Computed values

DD-r²SCAN predicts that Mg on Al's site next to Zr on Al's site in α-Al2O3 in R-3c (in its lowest form at each charge) (remark: the supercell may bias an open shell's anisotropy; not checked against measurements) has a P_min (q = -1, EF at VBM), lowest principal value of the elastic dipole tensor Pij (P > 0 for expansion) of 20.1 eV, an intermediate principal value of the elastic dipole tensor (positive = expansive) for charge state -1, Fermi level at the VBM of 32.3 eV and a most positive principal value of the elastic dipole tensor for charge state -1, Fermi level pinned at the VBM (positive for an expansive defect) of 35.1 eV.
harmonic transition-state theory on RPBE//rev-vdW-DF2 predicts that the reaction Rh(acac)(cod)* → Rh(CH3C(O)CHC(CH2)O)(cod)* + H* on Rh(211) precovered with 7.9 NH per nm² (1.78 nm² cell, acac: acetylacetonate, cod: 1,5-cyclooctadiene) (remark: may be too fast, as any rise to the separated fragments isn't counted; the reactant is unbound in this method, so this means little) has a 200 °C forward rate constant, log10(k/s⁻¹) of -1.5, a 300 °C forward rate constant, log10(k/s⁻¹) of 0.8 and a 400 °C forward rate constant, log10(k/s⁻¹) of 2.5.